First-principles data

At the LDA on r2SCAN+rVV10 geometries level, a (10-10) slab in vacuum with 6 cation layers cleaved from bulk wurtzite GaN (space group P6_3mc) (unpassivated slab, 2×1 in-plane supercell, 1 Y in place of Ga per 33 Å², dopants in the second cation plane) (remark: not checked against measurements) shows a solution energy (taking up rock-salt YN and giving off wurtzite GaN) of 1.135 eV per Y and a doping-induced change in the vacuum level difference (dopant-side surface minus opposite surface) of -0.50 eV.

According to PBEsol on r2SCAN+rVV10 geometries, a freestanding Hf0.5Zr0.5O2 membrane with (001) faces and 6 cation layers, derived from the monoclinic P21/c polymorph (alternate Hf and Zr planes, 2×1 cell, no passivation, 2 Y for Hf and 1 V_O per 53 Å² of cell area, dopants just beneath the outermost cation layer of the face with the lower vacuum level before doping) (remark: not checked against measurements) has an energy of solution of cubic bixbyite Y2O3 with formation of monoclinic HfO2 of 0.410 eV per Y and a change in the vacuum-level step ΔE_vac due to doping (high-E_vac minus low-E_vac surface, labeled before doping) of -0.55 eV.

At the LDA on r2SCAN+rVV10 geometries level, a free-standing (111) slab of polar orthorhombic (Pca21) ZrO2 with 6 cation layers (P ∥ c, 1 OH⁻ (positive face) and 1 H⁺ (negative face) per 46 Å² cell, with 2 Y in place of Zr and 1 missing O, dopants in the −P face's outermost cation layer) (remark: not checked against measurements; includes a lasting rearrangement of the host) shows an energy of solution of cubic bixbyite Y2O3 with formation of monoclinic ZrO2 of -0.473 eV per Y.

At the one-shot HSE06 on r2SCAN+rVV10 orbitals and geometries level, a T-phase (P42/nmc) HfO2 (101) film with 6 layers of metal ions and vacuum on both sides (3.6 × 3.6 × 5.2 Å indexing cell, 2 H2O per face, 2 Hf replaced by Y and 1 missing O per 45 Å² cell, dopants in the middle layers) (remark: not checked against measurements; the doped film is only metastable) shows an energy of solution of cubic bixbyite Y2O3 with formation of monoclinic HfO2 of -0.376 eV per Y.

At the LDA on r2SCAN+rVV10 geometries level, a free-standing GeO2(110) thin film (rutile, P42/mnm, 6 cation layers) (2×1, bare, 2 Y for Ge and 1 O vacancy per cell (36 Å²), dopants in the cation layer just beneath the outermost one) (remark: not checked against measurements) shows a solution energy (taking up bixbyite Y2O3 and giving off rutile GeO2) of 1.221 eV per Y and a doping-induced change in the vacuum level difference (dopant-side surface minus opposite surface) of -0.42 eV.